First-principles data

Mn2P (space group I4/mcm), +3.6% shear strain between [001] and [110]; PET-OMAD-S (machine-learned potential) (remark: without LO-TO splitting); highest zone-center phonon: 551 cm-1
WPt3In2 (space group P4/mmm); r2SCAN (remark: without LO-TO splitting); highest zone-center phonon: 155 cm-1